- •Si≡Si3 defect near the Al₂O₃/Si(001) interface, 0.5 Å into the Si from interface 2, the lower (001) face of Si against Al2O3, total charge 0, reaction: Si-H + H′2 → Si-H′ + HH′: r2SCAN (remark: one path at one site in one model; the same calculation in HSE06 missed its lab check) E(initial) w.r.t. isolated passivated site (q = 0) + gas-phase H₂ 0.08 eV, transition-state energy ETS referenced to the isolated neutral passivated dangling bond and H₂(g) 2.65 eV, energy of the final configuration relative to an isolated uncharged passivated centre and one H₂ molecule in vacuum 0.18 eV
- an O dangling bond (backed by one Al and one H) near the interface of amorphous Al2O3 on monolayer WSe2, 0.9 Å into the amorphous Al2O3 from interface 2, total charge 0, reaction: O-H + H′2 → O-H′ + HH′: RPBE (remark: one path at one site in one model; an end point may not be fully relaxed; not checked against measurements) E(initial) w.r.t. isolated passivated site (q = 0) + gas-phase H₂ 1.07 eV, transition-state energy ETS referenced to the isolated neutral passivated dangling bond and H₂(g) 2.63 eV, energy of the final configuration relative to an isolated uncharged passivated centre and one H₂ molecule in vacuum 1.08 eV